## LiZnI3 [P-1]
r2SCAN+rVV10 shifted to the HSE06 gap results
long-wavelength limit of the optical refractive index n∞: 1.95
high-frequency dielectric constant ε∞: 3.81
n(589 nm): 2.01
static electronic birefringence: 0.057
optical birefringence at 589 nm: 0.065
Abbe number Vd: 23

## Sc4TiCu5 [P4/mmm, no. 123]
DFT-r2SCAN results
bare intraband plasma frequency ħω_p: 4.53 eV
unscreened plasma energy (minimum over polarisation directions): 3.44 eV
lowest plasmon excitation energy: 13.22 eV
−ε′/ε″ (633 nm): 0.34
solar absorptance αs (opaque): 41 %
visible light transmittance of a 10 nm film: 49 %

## La7Pt5In6Ge3 [P-6]
DFT-r2SCAN results
remark: metallic, and in good metals electrons carry most of the heat
bulk/shear modulus ratio: 2.44
speed of longitudinal sound waves: 3.73 km/s
shear sound velocity: 1.92 km/s
average acoustic velocity: 2.15 km/s
T_Debye: 220 K
amorphous limit of the lattice thermal conductivity: 0.50 W/m-K

## Sc6Ge2SiTe3 [C2/m, no. 12]
DFT-r2SCAN results
DOS at EF: 0.14 per eV per atom